Computed values

- (110) face of In<sub>0.5</sub>Ga<sub>0.5</sub>As with no preadsorbed species, etch step CH3Cl(g) → CH3 (on 1 As) + Cl (on 1 In) (CH3Cl breaking its C-Cl bond), 1.46 nm² supercell: r2SCAN+rVV10 (remark: the alloy is an ordered stand-in) scissile Cl–C bond length in the transition structure 2.23 Å, lower bound for the imaginary wavenumber at the transition state 415 1/cm